Calculated properties

According to r2SCAN+rVV10, MoSb (space group Pnma) has an E$_{form}$ of 0.13 eV per atom.

According to r2SCAN+rVV10, P1 Sb1 V1 (space group P2) has an E$_{form}$ of -0.50 eV per atom.

According to r²SCAN, ordered Sn$_{0.375}$Ge$_{0.625}$ (space group Ama2) has an E$_{form}$ of 0.04 eV per atom.

According to r2SCAN+U, MgVO2 (space group Fd-3m) has an E$_{form}$ of -2.59 eV per atom.

According to r²SCAN, Li5 Nb2 O8 (space group P1) has an E$_{form}$ of -2.45 eV per atom.

According to PBEsol, MnFeB2 (space group Pmmn) has an E$_{form}$ of -0.47 eV per atom.

According to r2SCAN+rVV10, Ag1 As4 In1 Sn2 (space group I$\bar{4}$) has an E$_{form}$ of -0.12 eV per atom.

At the r²SCAN level, Cs9(CN)2I7 (space group P-3) shows an E$_{form}$ of -1.34 eV per atom.

At the r²SCAN level, TiTa3N6 (space group P-6m2) shows an E$_{form}$ of -1.22 eV per atom.

According to r2SCAN+rVV10, Bi1 Ir1 O5 Y1 (space group C2/m) has an E$_{form}$ of -1.97 eV per atom.

According to r²SCAN, Cl2 F4 K2 Re1 (space group Pnma) has an E$_{form}$ of -2.34 eV per atom.

At the r²SCAN level, Ba1 O1 (space group P$\bar{4}$b2) shows an E$_{form}$ of -2.52 eV per atom. Experimentally, Ba1 O1 (NaCl type, Fm-3m) has a formation enthalpy of -553.5 kJ/mol, or -2.868 eV/atom (298 K).

At the r²SCAN level, InSbO4 (space group P21/c) (no spin) shows an E$_{form}$ of -1.71 eV per atom.

According to r²SCAN, Li7 O3 (space group Pmmn) has an E$_{form}$ of -1.77 eV per atom.

According to r²SCAN, Mn4 Ti5 (space group I4/mmm) has an E$_{form}$ of -0.10 eV per atom.

According to r²SCAN, GaGe3N5 (space group P63/m) has an E$_{form}$ of -0.19 eV per atom.

At the r²SCAN level, Ge1 Ir4 Mn3 (space group R$\bar{3}$m) shows an E$_{form}$ of -0.31 eV per atom.

According to r2SCAN+rVV10, As4 Cu3 Y2 (space group R$\bar{3}$m) has an E$_{form}$ of -0.62 eV per atom.

According to r2SCANh, Cs2AuI (space group Fm-3m) has an E$_{form}$ of -1.06 eV per atom.

According to HSE06, ordered MnGa$_{0.5}$Al$_{0.5}$As$_2$O$_8$ (space group P$\bar{1}$) has an E$_{form}$ of -1.67 eV per atom.

According to r2SCAN+rVV10, Ca1 Cl1 O3 Sc1 Sr1 (space group P4/nmm) has an E$_{form}$ of -3.36 eV per atom.

At the r²SCAN level, B2 O5 Si1 (space group P2$_1$2$_1$2$_1$) shows an E$_{form}$ of -2.64 eV per atom.

According to r²SCAN, Ba1 Mg3 O4 (space group P2$_1$/m) has an E$_{form}$ of -2.86 eV per atom.

At the r²SCAN level, As16 Si3 (space group I$\bar{4}$2d) shows an E$_{form}$ of -0.01 eV per atom.

At the r²SCAN level, Mn5Pd4Ga3 (space group P4/mmm) shows an E$_{form}$ of -0.43 eV per atom.

According to r2SCAN+U, Ba1 Ga1 O4 Y1 (space group Cmcm) (ISPIN = 1) has an E$_{form}$ of -3.08 eV per atom.

According to r²SCAN, Au1 Ga1 O5 Si1 (space group Pnnm) has an E$_{form}$ of -1.70 eV per atom.

At the r2SCAN+rVV10 level, Bi4 Ni1 Sc1 Zn3 (space group P1) shows an E$_{form}$ of -0.22 eV per atom.

At the r2SCAN+U level, Ba1 F6 Mg1 V1 (space group Cccm) shows an E$_{form}$ of -3.67 eV per atom.

At the r²SCAN level, Ga3 Si4 Sr2 (space group C2/m) shows an E$_{form}$ of -0.32 eV per atom.

According to r²SCAN, Al1 Li5 Se4 (space group P$\bar{4}$2m) has an E$_{form}$ of -1.27 eV per atom.

According to r2SCAN+rVV10, Ge1 S4 Te1 (space group P1) has an E$_{form}$ of -0.12 eV per atom.